InGaZnO4 in P2/m, oxygen-hydrogen pair (O_i–H_i), no cation disorder, net spin moment 0 μB in charge state +1 and 1 μB in charge state 0, charge state +1 being a metastable configuration
functional: DFT-HSE06
remark: a lower electronic state was found; one charge is never the lowest (negative U); one vibration describes it poorly; from an extrapolated curve; such barriers missed their lab check, and real ones can be far lower
Marcus barrier height for electron trapping at the defect with charge +1: 0.55 eV
Marcus barrier height for hole trapping at the defect with charge 0: 0.08 eV

quartz (SiO2) in P3_221, vacancy-hafnium pair (V_O–Hf_Si), overall spin moment 0 μB when the defect charge is 0, 1 μB when it is -1
functional: HISS
remark: the same atoms are lower as another defect; such values missed their lab check
Franck–Condon shift dFC in charge state 0, from the geometry of charge state -1: 1.09 eV
Huang–Rhys factor in charge state 0, starting from the geometry of charge state -1: 25
effective phonon energy at charge 0, 0/-1 configuration coordinate: 34 meV
Franck–Condon shift dFC in charge state -1, from the geometry of charge state 0: 1.07 eV
Huang–Rhys factor in charge state -1, starting from the geometry of charge state 0: 24
effective phonon energy at charge -1, 0/-1 configuration coordinate: 35 meV